Calculated properties

compound	space group	case	method	calculated smallest direct gap [eV]
Y3Sc2InN6	Pmm2	-	HSE06	1.540
beta-tetrathiafulvalene (C6H4S4)	-	under 1.5 GPa	r2SCAN+D3(BJ)	1.686